Simulation summary

## MoVS4 in Pmmn, sheet, 2 layers
LDA results
workfunction: 6.23 eV

## rhombohedral VFeBr6 in R3, #146, atomically thin sheet, thickness of 2 layers
rev-vdW-DF2 results
remark: not the ground state
workfunction: 6.01 eV

## Nb2AsP in Imm2, (010) surface, 6.9 Å film
PBE results
workfunction: 4.60 eV

## orthorhombic HfTiSi4 in Amm2, #38, (010) surface plane, 7.2-Å-thick slab
PBEsol results
workfunction: 4.54 eV

## TaSi2, (001) surface slab, roughly 8 angstroms thick
PBEsol results
workfunction: 4.15 eV

## rhombohedral BiFeO3 in R3c, #161, (11-20) surface plane, 5.5-Å-thick slab
PBEsol results
remark: not the ground state
workfunction: 4.00 eV
observed: BiFeO3 (R3c): work function 4.8 eV

## TiN, (001) surface plane, 6.3-Å-thick slab
PBE results
workfunction: 2.87 eV
observed: TiN (Fm-3m): work function 4.7 eV

## tetragonal YFeNiSi2 in I-4m2, #119, (100) surface plane, 7.7-Å-thick slab
RPBE results
remark: doubtful
workfunction: 3.78 eV